DFT results

We ran PBE on molybdenum mononitride (MoN) (P63/mmc, #194) and found that its density of states within about 0.4 eV of the Fermi level is 0.439 states/eV per atom.

We ran PBE on Pd_Ni in nickel monoaluminide (NiAl) (Cmmm, #65) (-2% equibiaxial strain parallel to (110), Pd doping level 25%) and found that its density of states within about 0.4 eV of the Fermi level is 0.399 states/eV per atom.